1. ordered Sn₀.₅Ge₀.₅ (space group F4̄3m), at 6 GPa: LDA volume 25 Å³ per atom
2. TaZrSi₂ (space group P2₁/m): PBEsol density of states within about 0.2 eV of the Fermi level 0.441 states/eV per atom